r²SCAN on HSE06 geometries gives B on Si's site next to P on Si's site in alpha-quartz SiO2 in P3221 (charge +1, spin 1/2, about C1 symmetry, nucleus: O with 1 B at 1.39 Å and 1 Si at 1.61 Å, 2.45 Å from the atom with the most spin) (remark: in a test radical the isotropic part was over 25% off the all-electron value) an isotropic ¹⁷O hyperfine constant A_iso of -4.20 MHz and an anisotropic ¹⁷O hyperfine coupling constant b (A∥ = a + 2b) of -8.80 MHz.